Computed values

formula; space group; theory; alloy formation enthalpy from the P4/mmm parent compounds Sr6PbSnO2 and Ba6PbSnO2 [meV atom⁻¹]
Ba3Sr3PbSnO2; P-4m2; PBE+D3; 21.49